Simulation summary

Within r2SCAN, TmNiGe3 (space group #65) is found to have an E_form of -0.58 eV per atom.